formula  symmetry  system  method  remark  ⁸⁹Y Fermi contact coupling a_iso [MHz]  ⁸⁹Y dipolar hyperfine coupling constant T (A∥ = A_iso + 2T) [MHz]
cubic yttrium oxide  Ia3̄  Al_Y–Ca_Y pair, charge 0, spin 1/2, on the Y site with 6 O at a mean 2.28 Å and the Y site with 6 O at a mean 2.28 Å, about C1 symmetry, nucleus: Y with 6 O at 2.23 to 2.38 Å, 2.28 Å from the atom with the most spin  DD-PBE0 on HSE06 geometries  a lower, rearranged state exists; the isotropic part lacks core polarization  6.86  0.10